First-principles data

## gaseous Zr(OMe)3(OtBu)
PBE0-D3(BJ) results
shortest Zr-O distance (centre to ligand): 1.923 Å
longest Zr-O distance (centre to ligand): 1.926 Å
intrinsic atomic orbital charge on the central Zr: 1.60 e
Bader charge on the central Zr: 2.65 e

## gaseous Zr(OMe)4(PMe3)
PBE0-D3(BJ) results
shortest Zr-O distance (centre to ligand): 1.935 Å
longest Zr-O distance (centre to ligand): 1.981 Å
Zr-P distance (centre to ligand): 2.889 Å
intrinsic atomic orbital charge on the central Zr: 1.53 e
Bader charge on the central Zr: 2.63 e

## gaseous Zr(OMe)4(NH2Me)
PBE0-D3(BJ) results
shortest Zr-O distance (centre to ligand): 1.932 Å
longest Zr-O distance (centre to ligand): 1.975 Å
Zr-N distance (centre to ligand): 2.450 Å
intrinsic atomic orbital charge on the central Zr: 1.61 e
Bader charge on the central Zr: 2.65 e

## gaseous ZrO2⁺, doublet, cation of: zirconium dioxide
ωB97X-D3(BJ) results
shortest Zr-O distance (center to ligand): 1.690 Å
longest Zr-O distance (center to ligand): 1.901 Å
O-Zr-O angle: 100 degrees

## gaseous Zr(OMe)4(OH2)
PBE0-D3(BJ) results
shortest Zr-O distance (centre to ligand): 1.931 Å
longest Zr-O distance (centre to ligand): 2.442 Å
intrinsic atomic orbital charge on the central Zr: 1.63 e
Bader charge on the central Zr: 2.65 e

## gaseous Zr(OMe)4(C2H4)
PBE0-D3(BJ) results
shortest Zr-O distance (centre to ligand): 1.922 Å
longest Zr-O distance (centre to ligand): 1.932 Å
shortest Zr-C distance (centre to ligand): 3.539 Å
longest Zr-C distance (centre to ligand): 3.547 Å
intrinsic atomic orbital charge on the central Zr: 1.61 e
Bader charge on the central Zr: 2.65 e

## gaseous ZrO(OH)2, name: dihydroxooxozirconium
ωB97X-D3(BJ) results
shortest Zr-O distance (center to ligand): 1.748 Å
longest Zr-O distance (center to ligand): 1.977 Å
smallest O-Zr-O angle: 116 degrees
largest O-Zr-O angle: 120 degrees